{"formula": "beta-HgS", "sg": "F-43m", "xc": "vdW-DF-cx", "formation energy [eV atom⁻¹]": -0.4, "observed": "formation enthalpy = -12.9 kcal/mol (metacinnabar)"}
{"formula": "MgScAlTe4", "sg": "I-4", "xc": "PBEsol", "formation energy [eV atom⁻¹]": -0.7}
{"formula": "tetragonal ScPtNS", "sg": "P4/mmm", "xc": "HSE06", "remark": "doubtful: it includes the strain energy of another functional's geometry", "formation energy [eV atom⁻¹]": -0.7}
{"formula": "orthorhombic IrRh₂Co₂Ni₃", "sg": "Fmmm", "xc": "SOGGA", "remark": "doubtful: it includes the strain energy of another functional's geometry", "formation energy [eV atom⁻¹]": 0.1}
{"formula": "rhombohedral Cr₂GaN", "sg": "R3m", "xc": "r2SCAN", "formation energy [eV atom⁻¹]": -0.3}
{"formula": "tetragonal Pt₅Li", "sg": "P4/mmm", "xc": "r2SCAN", "formation energy [eV atom⁻¹]": -0.2}
{"formula": "orthorhombic TaCoIrNi", "sg": "Pmmm", "xc": "LDA", "formation energy [eV atom⁻¹]": -0.5}
{"formula": "cubic CoCuAs", "sg": "F-43m", "xc": "MS-B86bl", "formation energy [eV atom⁻¹]": 0.1}